First-principles data

rhombohedral SrAlGeO₃(BO₃) in R-3; DFT (r2SCAN); theoretical density 4.27 g/cm³; E_compound − E_competing phases 38 meV/atom; E_coh 5.98 eV atom⁻¹
triclinic (H₃O)Mn₇FeO₁₆ in P1, element: O; r2SCAN, with a core hole; mean O 1s BE (with core hole) 529.07 eV; range of O 1s core-level binding energies across sites 5.19 eV
tetragonal ZnSeO₄ in I-4; r2SCAN+rVV10; bulk modulus B 18 GPa
orthorhombic Cd₂AuInTe₄ in Pmn2₁; r2SCAN+rVV10; calculated VBM–CBM gap 0.41 eV
cubic Y₄Rh₃ in I-43d; DFT (r2SCAN); E_f -0.74 eV atom⁻¹
orthorhombic BeGa₂SnO₆ in Pnma; r2SCAN with the gap of HSE06, with independent particles; largest principal static electronic refractive index n(0) 1.89; Wemple–DiDomenico oscillator energy 11.1 eV
orthorhombic Cu₂O₃ in Fdd2; DFT (r2SCAN); theoretical density 5.89 g/cm³; E_compound − E_competing phases 82 meV/atom
hexagonal Ge₂NbN₄ in P6₃/mmc; DFT (r2SCAN); daylight transmittance at a film thickness of 200 nm 4 %; −ε_1/ε_2 at 555 nm 0.00; reflectance at 555 nm 28 %; reflectivity difference ΔR between polarisations at λ = 555 nm 2 points
hexagonal Ti₅GeN₄ in P6₃/mmc; r2SCAN, for the best-conducting or the mean polarisation (remark: above a zero of ε1 at 3.26 eV that is too damped to count); lowest plasmon resonance energy (max-conductivity or avg. polarization) 13.73 eV
ThCr2Si2-type BaPd₂As₂ in I4/mmm, (105) face; DFT (r2SCAN); electron work function 3.03 eV
orthorhombic Ca₂CuN in Cmcm; DFT (r2SCAN); theoretical density 3.44 g/cm³; E_coh 3.78 eV atom⁻¹; total density of states (TDOS) at E_F 0.117 per eV per atom
Mg2ZnSe6 in P21/c, (100) surface; r2SCAN+rVV10; surface formation energy 0.46 J m⁻²
tetragonal HfWTe in P4/nmm; DFT (r2SCAN); net spin moment 0.00 Bohr magnetons per atom
orthorhombic Sr₂Fe₂O₅ in Ima2, (110) face; DFT (r2SCAN); ionization potential 3.77 eV
D022 TaAl3 in I4/mmm, (101) surface; DFT (r2SCAN); electron work function 4.39 eV [measured: TaAl3 (phase not stated): work function = 3 eV (1500 K, approximate)]
hexagonal NaC₆ in P-6m2; DFT (r2SCAN); shear elastic modulus 78 GPa; elastic modulus (E) 189 GPa
orthorhombic La₂Ge₃Te₅Se₅ in Pmn2₁; r2SCAN+rVV10; net spin moment 0.00 Bohr magnetons per atom
monoclinic ordered W₀.₅Mo₀.₅O₃ in Pc; DFT (r2SCAN); theoretical density 5.91 g/cm³; E_compound − E_competing phases 4 meV/atom; E_coh 6.02 eV atom⁻¹
monoclinic IrSiSe in P2₁/c, temperature: 300, grain: 20; DFT (r2SCAN); r2SCAN BTE lattice thermal conductivity along c at 300 K 24.86 W m⁻¹ K⁻¹
monoclinic B₄O₃N₂ in P2₁/m; r2SCAN+rVV10; theoretical density 2.41 g/cm³; E_compound − E_competing phases 43 meV/atom; E_coh 6.83 eV atom⁻¹
HfZr2N4 in Imma, carriers: electrons, per-atom: 0.1; DFT (r2SCAN); SC transition temperature (r2SCAN, electron-doped, 0.1 e⁻/atom) 5.8 K; r2SCAN-based critical temperature for superconductivity in anisotropic theory under n-type doping of 0.1 electrons per atom 7.2 K; r2SCAN electron-phonon coupling constant λ at a doping of 0.1 electrons per atom 0.54; α²F-weighted log-average phonon energy from r2SCAN with 0.1 excess electrons per atom 35.0 meV
ZnGa2ON2 in P3m1, temperature: 300; Boltzmann equation in r2SCAN+rVV10; mean phonon thermal conductivity κ_ph at 300 K calculated using r2SCAN with van der Waals corrections 56.6 W m⁻¹ K⁻¹; lattice thermal conductivity along the least conductive direction at 300 K (BTE, r2SCAN) 33.63 W m⁻¹ K⁻¹; κ_L,max/κ_L,min at 300 K (r2SCAN, BTE) 2.03; average relative linewidth ⟨Γ/ω⟩ at 300 K from the r2SCAN phonon Boltzmann equation 0.60 %; Wigner coherence term as a fraction of the total lattice thermal conductivity at 300 K (r2SCAN, Boltzmann transport) 0.32 %
orthorhombic YZr₂Ni₃InBi₂ in Imm2; hybrid DFT (HSE06); calculated E_g (direct) 0.44 eV
triclinic KB₃S₅ in P1; hybrid DFT (HSE06); calculated VBM–CBM gap 3.58 eV
orthorhombic Be₂Si₅N₈ in Pmn2₁, temperature: 300, mass of: Be, mass: 40.1; Boltzmann equation in r2SCAN, with Be's mass set to 40.1; coherence fraction κ_C/(κ_P + κ_C) at 300 K from r2SCAN BTE calculations with one element's mass modified 0.53 %; Γ_4ph/Γ_total of heat-carrying phonons at 300 K (r2SCAN, BTE, mass of one element changed) 1.9 %; phonon mean free path at 50% cumulative lattice thermal conductivity at 300 K (BTE, r2SCAN, one element's mass changed) 338.6 nm; lattice thermal conductivity along the a axis at 300 K from the Boltzmann transport equation in r2SCAN with the atomic mass of one element changed 77.87 W m⁻¹ K⁻¹; κ_l,b (300 K, BTE, r2SCAN, mass substitution on one element) 51.37 W m⁻¹ K⁻¹; κ_L along c at 300 K (r2SCAN BTE, mass of one atomic species changed) 87.06 W m⁻¹ K⁻¹
triclinic NaCa₃Gd₄Ti₃Ta₄NbO₂₈ in P1; DFT (r2SCAN) (remark: the magnetic order is undecided); site magnetic moment (max.) 6.89 Bohr magnetons; net magnetization 0.00 T; energy by which FM order is favored over the best competing order -1 meV per magnetic atom
Ra2CuO3 in Immm; r2SCAN+U; net spin moment 0.00 Bohr magnetons per atom
monoclinic Y₂Zr₃Ru₂ in C2/c, (100) face; DFT (r2SCAN); surface formation energy 1.24 J m⁻²
Dy6CdTiO12 in Cm; DFT (r2SCAN); bulk modulus B 129 GPa
orthorhombic YMnGa in Pnma, double counting: fixed, bands: pbesol, kelvin: 600; PBEsol+DMFT at 600 K with a fixed double counting, paramagnetic, with an assumed rate for phonons; DMFT-calculated dc resistivity in the PM phase at 600 K 214 micro-ohm cm; Seebeck coefficient S of the paramagnetic phase at T = 600 K from DMFT 1 μV K⁻¹
monoclinic YScTe₂Se₂ in P2₁/c; DFT (r2SCAN); bulk modulus B 38 GPa
Nd3Au3As4 in I-43d, (110) surface; DFT (r2SCAN); surface formation energy 0.84 J m⁻²